Computed values

harmonic transition-state theory on RPBE//rev-vdW-DF2 gives the reaction Al(N(CH3)2)(Me-amd)* → Al(N(CH3)2)* + Me-amd* on Al/Ni-terminated NiAl(110) (Me-amd: N,N'-dimethylacetamidinate) (remark: the saddle has no imaginary mode on a rigid slab; DFT didn't follow the whole path) a base-10 logarithm of the forward reaction rate constant in s⁻¹ at 200 °C of -1.9, a base-10 logarithm of the forward reaction rate constant in s⁻¹ at 300 °C of 0.4, a base-10 logarithm of the forward reaction rate constant in s⁻¹ at 400 °C of 2.1 and a log10 of the reverse rate constant in s⁻¹ at 300 °C, per site at unit coverages of 7.0.
r2SCAN predicts that the Al-terminated θ-CuAl2(110) / 4 atomic planes of hcp Ru(0001) / Al-terminated θ-CuAl2(110) junction (stacking listed from the bottom, 1:3:1 coincidence supercell, up to 3.1% strain, close-packed rows aligned) (remark: an idealized interface) has an interlayer spacing (between the Ru and the upper CuAl2) of 1.77 Å, a minimum Ru–Al separation between Ru and the overlying CuAl₂ of 2.45 Å and a minimum Ru–Cu separation between Ru and the overlying CuAl₂ of 2.65 Å.
r2SCAN+rVV10 gives the reaction O-H* + Hf(NMe2)4 → O-Hf(NMe2)3* + HNMe2 (Hf(NMe2)4 = tetrakis(dimethylamido)hafnium) at a full inhibitor layer of butylphosphonic acid (bound by BuPO3H2 + OH* → PC4H10O3* + H2O; 3.3 per nm²), less one molecule per cell, on amorphous HfO₂ with 6.7 OH per 100 Å² of surface (1.19 nm² surface unit cell) (remark: not checked against measurements; one patch of a glass that a learned potential made) an apparent barrier (transition state vs. separated reactants) of -1.02 eV, a barrier height measured from the adsorbed state of 0.00 eV and a ΔE_TS = E_TS(with inhibitor) − E_TS(without inhibitor), best site on each surface of 1.03 eV.
PBEsol ΔSCF on r2SCAN+rVV10 geometries predicts that a surface Ru atom (bonded to 6 Al and 4 Ru, and to C and Al of the adsorbate; 0.2 Å above the adsorbate-free surface's top heavy atom; one of 2 alike) beside intact adsorbed AlMe3 on bare RuAl(110) (coverage 1.00 per nm²) (remark: its lab check passed, but had no case like this) has an E_B(Ru 3d5/2) − E_B(substrate Ru 3d5/2) of 0.22 eV.
HSE06 predicts that a Ga–vacancy defect pair (Ga_Al–Va_N) in wurtzite AlN (most stable geometry for each charge state) (remark: not checked against measurements) has a formation enthalpy change ΔH_f of the defect (q = +1, E_F = E_VBM) at -1.5% hydrostatic volumetric strain of 12 meV, a formation enthalpy change ΔH_f of the defect (q = +1, E_F = E_VBM) at +1.5% hydrostatic volumetric strain of -21 meV, a strain-induced shift in formation energy under -2% in-plane biaxial strain on (001), q = +1, E_F = E_VBM of -213 meV, a strain-induced shift in formation energy under +2% in-plane biaxial strain on (001), q = +1, E_F = E_VBM of 144 meV, a strain-induced shift in formation energy for the lowest-energy defect orientation, uniaxial stress along [100], -1% strain, q = +1, E_F = E_VBM of -45 meV and a strain-induced shift in formation energy for the lowest-energy defect orientation, uniaxial stress along [100], +1% strain, q = +1, E_F = E_VBM of 19 meV.
G₀W₀@r2SCAN + r2SCAN relaxation energies gives a substitutional Hf atom (Hf_Ge) in Ge-I (remark: an unsure finite-size correction; spin-orbit coupling matters here, and is left out; less sure for a partly filled d or f shell; a charge may not be stable; not converged with the cell's size; not checked against measurements) a (0/-1) thermodynamic transition level above the valence band edge of 0.85 eV.
harmonic transition-state theory on rev-vdW-DF2 gives RhCl(CO)₂(ads) → Rh(CO)₂(ads) + Cl(ads) on Rh(111) at an O precoverage of 6.0 nm⁻² (1.01 nm² surface supercell) (remark: this method missed its lab check on clean surfaces' barriers; the barrier may be too high, as the path starts above the reactants' lowest state; the layer rearranges into a higher form than its reference, and a lower one may exist; may be too fast, as any rise to the separated fragments isn't counted) a base-10 logarithm of the forward reaction rate constant in s⁻¹ at 200 °C of 6.1, a base-10 logarithm of the forward reaction rate constant in s⁻¹ at 300 °C of 7.3, a base-10 logarithm of the forward reaction rate constant in s⁻¹ at 400 °C of 8.1 and a log10 of the reactive sticking probability at 300 °C, assuming no blocking by the layer of 0.0.
HSE06 + Boltzmann transport with a constant mean free path gives Pb₂P₃O₁₀ (space group #8) (at the r2SCAN equilibrium geometry, lattice constants ordered c < a < b) (remark: the same calculation in r2SCAN missed its lab check; so anisotropic that a polycrystal's value can lie far from the mean) an apparent carrier conc. n_Hall at 295 K (from magnitude of avg. R_H) of 2.35 ×10²² cm⁻³ and a carrier Hall mobility normalised to a mean free path of 1 nm at 295 K of 0.581 cm²/Vs.
PBEsol on rescaled r2SCAN geometries predicts that a suspended (100)-oriented film, 1.1 nm in thickness, of CoSi (space group #198) (ordered adsorption of 5.2 F atoms per nm² on the upper surface of a film 20 atomic layers thick, both surfaces ending in Co/Si and cut 0.87 Å above the next Co/Si layer, current flow at 300 K along the in-plane <100> direction that conducts less) (remark: not checked against measurements; functionals differ widely on its moments) has a ballistic conductance per width G/W at -0.2 eV relative to the Fermi level of 3.66 G₀/nm, a ballistic conductance per width G/W at -0.1 eV relative to the Fermi level of 3.48 G₀/nm, a ballistic conductance per width G/W at +0.1 eV relative to the Fermi level of 3.77 G₀/nm and a ballistic conductance per width G/W at +0.2 eV relative to the Fermi level of 3.01 G₀/nm.
r2SCAN-D4//rev-vdW-DF2 predicts that solid Ti(C9H13)(C5H5)Cl2 (C9H13 has SMILES CCCCc1ccc[cH-]1) (molecular crystal, space group Pna21, 4 formula units per primitive cell, hypothetical packing copied from the Zr analogue) (remark: the same calculation in rev-vdW-DF2 missed its lab check on differences between like compounds) has a static sublimation energy without vibrational contributions of 118.0 kJ/mol, an enthalpy of sublimation at 298 K, estimated as the static sublimation energy minus 2RT of 113.0 kJ/mol and a change in D4 dispersion energy on sublimation (static, gas minus crystal) of 64.4 kJ/mol.
r2SCAN+rVV10 gives the reaction Al* + F* + SiI4(g) → AlI* + SiFI3(g) at a top Al atom (originally bonded to 3 F and 3 O) on fluorine-passivated α-Al₂O₃(0001) with 10.2 fluorine atoms per nm² (1.37 nm² supercell with the surface rebuilt) (remark: not checked against measurements; the starting site has a lower form; the surface has many rebuilt forms, and lower ones may exist) a ΔE of ligand uptake of -0.30 eV.
r2SCAN+rVV10 gives Mg-doped wurtzite ZnO with Mg on 33.3% of cation sites (zero stress, one Zn₃₂Mg₁₆O₄₈ special quasirandom structure (SQS)) a volume per cation site of 23.43 Å^3, a unit-cell c/a ratio of 1.592 and a ū (cell-averaged internal parameter) of 0.3831.
DD-r2SCAN gives a vacancy of Ga in wurtzite GaN (space group P63mc) (net spin 3 μB at charge 0 and 2 μB at charge -1) (remark: the spin is unsure) a (0/-1) thermodynamic transition level above the valence band edge of 1.70 eV and a (0/-1) thermodynamic transition level below the conduction band edge of 1.99 eV.
PBEsol on HSE06 geometries predicts that a regular Si-Si bond with added S (charge 0; 1.6 Å into the Si from the interface; nearest its centre are Si at 1.7 Å, Si at 1.7 Å and O at 2.1 Å) in a stack of Si(001)–SiO₂ interface model 2 (remark: atoms' shifts narrowly missed their lab check; one small model of the interface; the passivant doesn't stay bonded at the defect; the named bond stays whole, and another breaks) has a defect-induced Si 2p XPS binding energy shift in the initial-state approximation, averaged over 2 atoms located 1.7 Å from the center of the defect of -0.01 eV, an O 1s ΔBE due to the defect (initial state, single atom, r = 2.1 Å from the defect centre) of -0.09 eV, a Si 2p ΔBE due to the defect (initial state, single atom, r = 2.5 Å from the defect centre) of -0.14 eV, an O 1s ΔBE due to the defect (initial state, single atom, r = 2.6 Å from the defect centre) of -0.03 eV, an O 1s ΔBE due to the defect (initial state, single atom, r = 2.7 Å from the defect centre) of -0.01 eV and a Si 2p ΔBE due to the defect (initial state, single atom, r = 2.7 Å from the defect centre) of 0.36 eV.
optB86b-vdW on r2SCAN geometries gives Zn in an interstitial position (Znᵢ) in TaC (space group #225) (remark: not checked against measurements) a solution energy of Zn relative to bulk Zn of 8.14 eV.
r2SCAN-D4/SMD//B3LYP-D4 gives the aqueous cleavage of the Si-O bond of Si(OH)F2-OSiH3 (a cluster model of SiO2) by NH2OH (by its O) (3 further explicit waters, etchant at 1 mol/L, associative path) (remark: this method missed its lab check) a Gibbs energy change ΔG for forming the prereaction complex from the separated reactants at 25 °C of 0.4 kJ/mol, a Gibbs free energy change at 25 °C from the separated reactants to transition state 1 (Si-O bond-forming step) of 15.7 kJ/mol, a free-energy difference at 25 °C (first intermediate, an adduct, minus separated reactants) of -5.6 kJ/mol, a ΔG of TS2 vs. separated reactants (Si–O formation, 25 °C) of 33.3 kJ/mol, a ΔG(IM2) relative to isolated reactants (adduct, T = 25 °C) of 22.8 kJ/mol and a Gibbs free energy change at 25 °C from the separated reactants to the third transition state (3 H transfers) of 42.1 kJ/mol.
HSE06 on r2SCAN+rVV10 geometries gives a trilayer with MoSe₂ outer layers, a WSe₂ middle layer and an AbA BaB AbA arrangement (site order bottom to top, uppercase = anion, coherently strained layers) (remark: not checked against measurements) a calculated bandgap energy of 1.57 eV.
r2SCAN+rVV10 predicts that a slab model of the orthorhombic Pca21 ZrO₂ (111) surface (free-standing, 5 cation layers) (polar axis along c, clean surfaces) (remark: not checked against measurements) has an effective CN in cation plane 1, counted from the surface toward which the polarization points of 5.4, an effective CN in cation plane 2, counted from the surface toward which the polarization points of 6.7, an effective CN in cation plane 3, counted from the surface toward which the polarization points of 6.6, an effective CN in cation plane 4, counted from the surface toward which the polarization points of 6.6 and an effective CN in cation plane 5, counted from the surface toward which the polarization points of 5.6.
PBE0-D3(BJ)//ωB97X-D3(BJ) gives the gas-phase dissociation Fe(C4H6)(CO) → Fe(C4H6) + CO (ligand: butadiene) (remark: not checked against measurements) a D_0 of 1.65 eV.
LC-ωPBE-D3(BJ)/SMD//B3LYP-D4 gives the aqueous cleavage of the Ga-Sb bond of Ga(OH)2(H2O)-SbH2 (a cluster model of GaSb) by acid hydrolysis with H3O⁺ (3 further explicit waters, etchant at 1 mol/L, hydrolysis) (remark: this method missed its lab check; the metal has fewer neighbors than in many solids, so may react far more easily than its film; the metal may hold too few waters; ωB97M-V's barriers on metals are below measured ones) a largest free energy barrier at 25 °C measured from the reactants or any preceding minimum of 77.5 kJ/mol and a log10 of the Eyring rate constant per bond (s⁻¹) at 25 °C and 1 M etchant of -0.8.
HSE06 predicts that a vacancy–vacancy defect pair (Va_C–Va_C) in 3C-SiC (3C polytype, charge +1, spin 1/2, about Cs symmetry, nucleus: C with 4 Si at 1.87 to 1.90 Å, 1.87 Å from the atom with the most spin, mean of 2 alike, the lower in isotropic coupling's size of 2 such) has an isotropic HFCC for ¹³C of 11.3 MHz, an anisotropic ¹³C HFC A_aniso (A∥ = A_iso + 2A_aniso) of 2.11 MHz, an atomic spin population (Voronoi partitioning) of 0.020 electrons, a s-projected spin magnetization within the atom's PAW sphere of 0.002 electrons and a N_p↑ − N_p↓ in the atom's PAW sphere of 0.009 electrons.
DD-RSH-CAM gives a Ga-on-B substitution (Ga_B) in c-BP a minimum Ga–P interatomic distance in charge state 0 of 2.18 Å and a Ga dopant offset from the lattice site at q = 0 of 0.02 Å.
harmonic transition-state theory on r2SCAN+rVV10//rev-vdW-DF2 predicts that bromine transfer from adsorbed Ta(NH₂)Br₂ to the N-terminated ε-TaN(101̄1) surface to form adsorbed Ta(NH₂)Br (remark: the same calculation in rev-vdW-DF2 missed its lab check on barriers) has a base-10 logarithm of the forward reaction rate constant in s⁻¹ at 200 °C of 11.5, a base-10 logarithm of the forward reaction rate constant in s⁻¹ at 300 °C of 11.6, a base-10 logarithm of the forward reaction rate constant in s⁻¹ at 400 °C of 11.7 and a log10 of the reverse rate constant in s⁻¹ at 300 °C, per site at unit coverages of 6.2.
r2SCAN predicts that interstitial oxygen in amorphous indium gallium zinc oxide (In:Ga:Zn = 10:1:1) (O_a–O_b peroxo species when q = 0, r(O_a–In) = 2.23, 2.25 Å, r(O_b–Zn) = 1.97 Å, r(O_b–In) = 2.26, 2.41 Å) (remark: a learned potential made the glass; not checked against measurements, and a related check on crystals missed; one site in one model) has a (0/-2) thermodynamic transition level above the valence band edge of 0.75 eV.